{"formula": "SnCu2LaSb", "sg": "P4/nmm, #129", "case": "(110)-oriented surface, 6.6 Å thick layer", "xc": "r2SCAN", "N(E) within ~0.2 eV of EF [states/eV per atom]": 0.342}
{"formula": "MgTe2", "sg": "Pnnm", "case": "Sb substituting for Te, 1 in 32", "xc": "r2SCAN", "substitutional energy [eV]": 1.30}
{"formula": "HfTe4", "sg": "P4/mcc", "xc": "PET-OMAD-S (machine-learned potential)", "atomic volume [Å³ per atom]": 30.7}
{"formula": "CuCa2F8", "sg": "C2/m, #12", "case": "(100)-oriented surface, 13.3 Å thick layer", "xc": "PBEsol+DMFT", "max. long-lived d moment (PM state) [μ_B]": 0.964, "maximum equal-time d-shell moment [μ_B]": 1.330, "quasiparticle mass enhancement": 2.850}
{"formula": "GaInZrSc", "sg": "P4mm, #99", "xc": "PET-MAD-S 1.6 (machine-learned potential)", "Hill-averaged shear modulus GH [GPa]": 39.93, "E_Hill [GPa]": 102.7, "second-order elastic constant C11 [GPa]": 128.1, "second-order elastic constant C12 [GPa]": 49.34, "second-order elastic constant C13 [GPa]": 58.67, "second-order elastic constant C33 [GPa]": 131.3}
{"formula": "Ni2Pt3Fe4", "sg": "C2/m, #12", "xc": "BEEF-vdW", "net magnetic moment μ [Bohr magnetons per atom]": 1.50}
{"formula": "Mg2HgZnTe4", "sg": "P3m1", "case": "(11-20) surface, 4.5 Å film", "xc": "SG4", "remark": "doubtful: it includes the strain energy of another functional's geometry", "surface energy [J m-2]": 0.21}
{"formula": "CuNiZr2", "sg": "P2_1/m, #11", "xc": "r2SCAN+rVV10", "N(E) within ~0.2 eV of EF [states/eV per atom]": 0.698}
{"formula": "TaZr2HfSe8", "sg": "P2/m, #10", "case": "neutral vacant selenium site (next to 2 Hf and 1 Zr), 24-atom cell, μi = μi(pure element)", "xc": "PET-MAD-S 1.6 (machine-learned potential)", "remark": "doubtful: it includes the strain energy of another functional's geometry", "defect formation enthalpy ΔHf [eV]": 3.67}
{"formula": "IrBaO5", "sg": "P-1, #2", "case": "substitutional nickel on the iridium site, on 1 of 4 sublattice sites", "xc": "PBEsol", "N(E) within ~0.4 eV of EF [states/eV per atom]": 0.472, "spin polarisation of the electronic states near the Fermi level [%]": -27.02, "net μ_spin per cell [μ_B]": 2.327, "maximum atom-resolved spin moment [μ_B]": 0.581}
{"formula": "V2Al3", "sg": "C2/m", "case": "neutral V-on-Al antisite (14-fold site), 30-atom cell", "xc": "PBEsol", "N(E) within ~0.4 eV of EF [states/eV per atom]": 0.624}
{"formula": "Ti3CAsN", "sg": "P-3m1, #164", "case": "substitutional oxygen on the nitrogen site, on 1 of 8 sublattice sites", "xc": "r2SCAN", "substitutional energy [eV]": -1.18}
{"formula": "ScTi2Co3", "sg": "P4/mmm", "case": "(110) surface, 8.4 Å film", "xc": "r2SCAN", "remark": "doubtful", "nearest-neighbor distance averaged over all atoms [Å]": 2.493, "film thickness measured between the outermost atomic centers [Å]": 6.868, "minimum distance between any two atoms [Å]": 2.387}
{"formula": "ordered NbW0.5Mo0.5", "sg": "P4/mmm, #123", "case": "(110)-oriented surface, 4.5 Å thick layer", "xc": "HSE06", "remark": "doubtful", "N(E) within ~0.2 eV of EF [states/eV per atom]": 1.150}
{"formula": "NiRhMo2", "sg": "Pmmm, #47", "case": "(110)-oriented surface, 4.4 Å thick layer", "xc": "r2SCAN+rVV10", "N(E) within ~0.2 eV of EF [states/eV per atom]": 0.965}
{"formula": "Y2CuAl3", "sg": "Cm", "xc": "r2SCAN", "a-axis length [Å]": 10.38, "length of lattice vector b [Å]": 4.453, "length of lattice vector c [Å]": 7.175, "density [g/cm³]": 4.399, "nearest-neighbor distance averaged over all atoms [Å]": 2.723, "β angle of the conventional unit cell [degrees]": 132.8}
{"formula": "GeSe2", "sg": "I-42d, #122", "case": "substitutional cobalt on the germanium site, on 1 of 10 sublattice sites", "xc": "HSE06", "remark": "doubtful", "calculated width of the largest electronic gap close to EF [eV]": 0.607, "measured": "undoped GeSe2 (amorphous): optical gap = 2.18 eV (298 K, Tauc gap)"}
{"formula": "MoZrN2", "sg": "R-3, #148", "xc": "TM", "N(E) within ~0.4 eV of EF [states/eV per atom]": 0.318}
{"formula": "Pb2Sn2S3Te", "sg": "P-1", "case": "(100) surface, 20.7 Å film", "xc": "HSE06", "remark": "doubtful: the cells may differ in a second way, such as a distortion that only some of them made, so their differences needn't come from the stated change", "IP [eV]": 4.61}
{"formula": "TaInO4", "sg": "Cmmm, #65", "case": "neutral vacant oxygen site (next to 1 In and 2 Ta), 24-atom supercell", "xc": "r2SCAN", "calculated width of the largest electronic gap close to EF [eV]": 1.854, "calculated E_gap (HOMO-LUMO) [eV]": 1.854}
{"formula": "ordered CuInSe1.5S0.5", "sg": "C2, #5", "xc": "r2SCAN+D3(BJ)", "atomic volume [Å³ per atom]": 23.3}
{"formula": "ordered InP0.5As0.5", "sg": "Pca2_1, #29", "case": "neutral vacant phosphorus site, 32-atom cell, μi = μi(pure element)", "xc": "SevenNet-l3i5 (machine-learned potential)", "defect formation enthalpy ΔHf [eV]": 1.28}
{"formula": "PtCo3Rh", "sg": "R3m, #160", "case": "(11-20)-oriented surface, 3.9 Å thick layer", "xc": "MACE-MPA-0 (machine-learned potential)", "surface energy [J m-2]": 2.24}
{"formula": "TaTl2Cl6", "sg": "P-3m1, #164", "xc": "vdW-DF-C09", "N(E) within ~0.4 eV of EF [states/eV per atom]": 0.694}
{"formula": "Nb5Al", "sg": "Cmmm", "case": "(010) surface, 20.4 Å film", "xc": "PBEsol", "N(E) within ~0.2 eV of EF [states/eV per atom]": 1.002}
{"formula": "TiTaW2", "sg": "F-43m", "xc": "PBEsol", "second-order elastic constant C44 [GPa]": 79.24, "ν (Hill average)": 0.344, "longitudinal acoustic velocity (polycrystalline average) [km s⁻¹]": 4.729, "polycrystalline transverse sound velocity [km s⁻¹]": 2.307, "Debye temperature ΘD from the average sound velocity [K]": 306.0}
{"formula": "γ-TaNO", "case": "substitutional iridium on the tantalum site (next to 3 N and 3 O), on 1 of 12 sublattice sites", "xc": "r2SCAN", "net μ_spin per cell [μ_B]": 2, "maximum atom-resolved spin moment [μ_B]": 0.748}
{"formula": "InY3Mg2", "sg": "P-3m1, #164", "xc": "HSE06", "calculated E_gap [eV]": 0.00}
{"formula": "ordered In0.4Ga0.6As0.2Sb0.8", "sg": "R3m, #160", "case": "(11-20)-oriented surface, 6.6 Å thick layer", "xc": "HSEsol", "calculated minimum vertical band gap [eV]": 0.940}
{"formula": "inverse spinel Fe3O4", "case": "substitutional phosphorus on the oxygen site, doped with 3.12% phosphorus", "xc": "PBEsol", "N(E) within ~0.4 eV of EF [states/eV per atom]": 0.806, "spin polarisation of the electronic states near the Fermi level [%]": -64.51, "net μ_spin per cell [μ_B]": 72.97, "maximum atom-resolved spin moment [μ_B]": 3.704}
{"formula": "Zr5Te6", "sg": "P-3m1", "case": "Ru substituting for Zr (site 1 of 4), 1 in 15", "xc": "vdW-DF3-opt2", "N(E) within ~0.4 eV of EF [states/eV per atom]": 0.705}
{"formula": "Ir2La3Ca2", "sg": "C2/m, #12", "case": "(110)-oriented surface, 3.7 Å thick layer", "xc": "TASK", "N(E) within ~0.2 eV of EF [states/eV per atom]": 0.744}